Computed values

| formula | symmetry | functional | remark | alloy formation enthalpy from the I4/mmm parent compounds V3Pd2 and Hf3Pd2 [meV per atom] |
|---|---|---|---|---|
| Pd2VHf2 | I4/mmm | r2SCAN | doubtful: the cell and its end members may not have kept one structure | -138.3 |